Computed values

Within one-shot HSE06 on r²SCAN+rVV10 orbitals and geometries, a polar o-phase (Pca21) HfO2 (111) film with 5 layers of metal ions and vacuum on both sides (polar axis c, with 1 × (Cl⁻ added on the positive face and H⁺ added on the negative face) per 45 Å² cell) (remark: not checked against measurements) is found to have a surface energy per unit area (mean of both faces, relative to the crystal and free HCl at 0 K) of 0.91 J/m^2, a formation energy relative to monoclinic P21/c bulk and gas-phase HCl at 0 K of 328.0 meV per cation, a bulk energy of the parent phase with respect to monoclinic P21/c bulk of 71.9 meV per cation and a reaction energy relative to the bare film per pair of charges added to the surfaces, with uptake of HCl (negative if favorable) of -2.484 eV.
an unsupported 8-cation-layer ZrO2 (110) slab cleaved from the tetragonal P42/nmc phase (indexed on a 3.6 × 3.6 × 5.2 Å cell, with 2 × (O replaced by 2 F) on each face per 26 Å² cell) was studied in r²SCAN on r²SCAN+rVV10 geometries (remark: not checked against measurements; it may have no barrier to the lower form; only metastable), where its surface energy per unit area (mean of both faces, relative to the crystal and free HF and H2O at 0 K) equals -1.48 J/m^2, its formation energy relative to bulk monoclinic P21/c and gas-phase HF and H2O at 0 K equals -225.3 meV per cation, its ΔE per O → 2 F exchange vs. the bare slab (HF in, H2O out, negative if favorable) equals -2.684 eV and its magnitude of the vacuum potential step across the slab equals 0.00 eV.
a freestanding (101)-oriented nonpolar Pbcn Hf0.5Zr0.5O2 thin film with a thickness of 7 cation layers (indexed on a 4.9 × 5.7 × 5.2 Å cell, Hf and Zr in alternate planes, bare) was studied in LDA on r²SCAN+rVV10 geometries (remark: not checked against measurements), where its surface energy per unit area (mean of both faces) equals 1.69 J/m^2, its total energy relative to the bulk m-phase (P21/c) equals 811.5 meV per cation, its bulk energy of the parent phase with respect to monoclinic P21/c bulk equals 194.4 meV per cation and its magnitude of the vacuum potential step across the slab equals 0.00 eV.